With ωB97M-V/SMD//B3LYP-D4 with no outer waters, we obtain for CrF(H2O)5²⁺ (aq) (octahedral coordination, spin quartet) a WBI(Cr–F) of 0.59, a smallest WBI between Cr and a coordinated water molecule of 0.29 and a largest Cr–water Wiberg bond order of 0.35.

With ωB97M-V/SMD//B3LYP-D4 with no outer waters, we obtain for the aqueous species CrF(OH)(H2O)4⁺ (octahedral coordination, spin quartet) a WBI(Cr–F) of 0.53, a Wiberg index W_Cr–OH of 0.67, a smallest WBI between Cr and a coordinated water molecule of 0.24 and a largest Cr–water Wiberg bond order of 0.31.